When Hf2TiGeC4 in P3m1 is calculated with SCAN+rVV10, the enthalpy of formation is -0.2 eV per atom.
When CdZn3TeSe3 in Pm is calculated with BEEF-vdW, the enthalpy of formation is -0.6 eV per atom.
We ran r2SCAN meta-GGA on Tl2BaPtO4 in I-4m2, tetragonal and found that its enthalpy of formation is -1.1 eV per atom.
When YIn4As5 in I-4m2, tetragonal is calculated with DFT-LDA, the enthalpy of formation is -0.3 eV per atom.
When ordered TiS1.25Te0.75 in P3m1, trigonal is calculated with r²SCAN+D3(BJ), the enthalpy of formation is -1.3 eV per atom.
We ran DFT (PBEsol) on Mg2BN2Cl in C2/c, monoclinic and found that its enthalpy of formation is -1.2 eV per atom.
When ordered Sn0.375Si0.625 in Cm, monoclinic is calculated with MACE-MPA-0 (machine-learned potential), the enthalpy of formation is 0.1 eV per atom.
When Sr3Al2S6 in I4/mmm, tetragonal is calculated with r2SCAN meta-GGA, the enthalpy of formation is -1.8 eV per atom.
When Ti3Zn2Al in P4/mmm, tetragonal is calculated with SOGGA, the enthalpy of formation is -0.3 eV per atom.
We ran PET-OMAD-S (machine-learned potential) on MgSnHg2S4 in I-42m, tetragonal and found that its enthalpy of formation is -0.5 eV per atom.
We ran DFT (PBEsol) on MgZr3Pt2CuAl2 in Amm2, orthorhombic and found that its enthalpy of formation is -0.7 eV per atom.
When Rh3Ga2Al in P4/mmm, tetragonal is calculated with BEEF-vdW, the enthalpy of formation is -0.8 eV per atom.
We ran DFT (PBEsol) on Pt3Rh in P63/mmc and found that its enthalpy of formation is 0.1 eV per atom.
We ran DFT (PBEsol) on PtPb2 in Fm-3m and found that its enthalpy of formation is -0.2 eV per atom.
We ran optB88-vdW on ordered PbSi0.5Ge1.5 in P3m1, trigonal and found that its enthalpy of formation is 0.3 eV per atom.
We ran optPBE-vdW on MgHgGe2As4 in I-4 and found that its enthalpy of formation is -0.1 eV per atom.
We ran SOGGA11 on NaLiGeF6 in P312 (remark: doubtful: it includes the strain energy of another functional's geometry) and found that its enthalpy of formation is -2.6 eV per atom.
We ran AM05 on Ru3CoNi2 in Pmmm, orthorhombic (remark: doubtful: it includes the strain energy of another functional's geometry) and found that its enthalpy of formation is 0.2 eV per atom.
We ran DFT (PBEsol) on Sn2Sb2Te5 in P-3m1, trigonal (remark: doubtful: it includes the strain energy of another functional's geometry) and found that its enthalpy of formation is -0.2 eV per atom.
When Ca2GeSiN4 in I-4 is calculated with RPA@r²SCAN, the enthalpy of formation is -1.0 eV per atom.
When ordered CdS0.5Se0.5 in P-4m2, tetragonal is calculated with optB86b-vdW, the enthalpy of formation is -0.6 eV per atom.
We ran PET-OMAD-S (machine-learned potential) on NaPbIrH6 in P3m1, trigonal and found that its enthalpy of formation is -0.2 eV per atom.
When Nb4CN3 in Pmm2, orthorhombic is calculated with HSE06 hybrid DFT (remark: doubtful: it includes the strain energy of another functional's geometry), the enthalpy of formation is -1.0 eV per atom.
We ran RPA@r²SCAN on ZrAlC2 in P4/mmm and found that its enthalpy of formation is -0.1 eV per atom.